Calculated properties

formula	symmetry	system	method	remark	result
Mo	Im-3m	Sb on Mo's site at the 1/2⟨111⟩ edge dislocation, Burgers vector 1/2⟨111⟩, line along ⟨112⟩, glide plane (110), one defect per 7.7 Å of line	DFT-PBEsol	-	distance from Sb to its nearest atom (at the core) 2.73 Å; Löwdin charge of Sb (at the core) -0.03 e; distance of its best site from the core's centre 1.8 Å; excess Voronoi volume of its best site in the clean core 15.5 %
CO2 adsorbed on TiN(111), with a full layer of O in the places of the next N, and H on one O in three	-	coverage 1.08 per nm², intact	r2SCAN+rVV10	an idealized termination	deformation energy of the surface 0.01 eV; deformation energy of the adsorbate 0.01 eV; interaction energy of the deformed adsorbate and surface -0.47 eV; nonlocal dispersion term of the adsorption energy -0.16 eV; zero-point energy change on adsorption 0.02 eV; highest harmonic wavenumber of the adsorbate 2413 cm-1
Si3Ge:Sb (P-4m2, [Sb] = 3.8×10²⁰ cm⁻³, 3.12% of Ge sites)	-	neutral dopants arranged periodically in an ordered alloy, fixed undoped r2SCAN cell, without spin-orbit interaction	DFT (r2SCAN)	the same calculation in HSE06 missed its lab check	theoretical change in the band gap on doping (between the host-like band edges) -0.046 eV
CHCHCHCHCH(ads) → CHCHCHCCH(ads) + H(ads) on CoSi(100) with mixed Co/Si termination	-	-	optB88-vdW//rev-vdW-DF2	not checked against measurements	reaction energy (each species adsorbed separately) 0.64 eV
tetragonal (P42/nmc) HfO2 with Ca on 3.12% of the cation sites and Nb on 6.25% of the cation sites	-	stress-free, one quasi-random Hf29Nb2CaO64 cell	r2SCAN+rVV10	this method missed its lab check; the tetragonal cell is distorted, and is tetragonal only on average	mean static permittivity (at fixed strain) 28.5; lowest principal static permittivity (at fixed strain) 22.4; middle principal static permittivity (at fixed strain) 30.5; highest principal static permittivity (at fixed strain) 32.7
Na adatom on free-standing monolayer h-BN	-	-	hybrid DFT (HSE06)	such sites, shapes and spins missed their lab check	net spin moment (charge +1) 0.0 μB; distance from the Na atom to its nearest neighbour, N (charge +1) 2.65 Å; Bader charge of the Na atom (charge +1) 0.94 e; net spin moment (charge 0) 1 μB
initially bare a-InGaZnO4 with 1.7 HF adsorbed per nm²	-	A = 1.16 nm² per surface cell	r2SCAN+rVV10	a rebuilt layer, which a real surface needn't reach; from a provisional projection; one patch of a glass that a learned potential made	mean F-In ICOHP (added F bonded to 1 Ga, 1 In and 1 Zn, with at least one of those over 0.6 Å above it) -2.85 eV; mean F-In bond order ICOBI (added F bonded to 1 Ga, 1 In and 1 Zn, with at least one of those over 0.6 Å above it) 0.27; mean F-Zn ICOHP (added F bonded to 1 Ga, 1 In and 1 Zn, with at least one of those over 0.6 Å above it) -0.77 eV; mean F-Zn bond order ICOBI (added F bonded to 1 Ga, 1 In and 1 Zn, with at least one of those over 0.6 Å above it) 0.08; mean F-Ga ICOHP (added F bonded to 1 Ga, 1 In and 1 Zn, with at least one of those over 0.6 Å above it) -2.90 eV; mean F-Ga bond order ICOBI (added F bonded to 1 Ga, 1 In and 1 Zn, with at least one of those over 0.6 Å above it) 0.26
amorphous HfO2 with 6.7 OH per nm²	-	reaction Hf(NMe2)4 → HfC8H24N4(H)* (in which the surface's O-H bond parts, with what it took from the surface in brackets; Hf(NMe2)4 = tetrakis(dimethylamido)hafnium) at a full inhibitor layer of chlorotrimethylsilane (bound by SiMe3Cl + H* → SiC3H9* + HCl; 2.5 per nm²), 1.19 nm² cell	ωB97M-V//r2SCAN+rVV10	not checked against measurements; one patch of a glass that a learned potential made	transition-state energy (relative to the separated reactants) -0.51 eV; activation barrier (from the adsorbed state) 0.55 eV; shift of the transition-state energy by the inhibitor (inhibited less uninhibited surface, each at its best site) 2.13 eV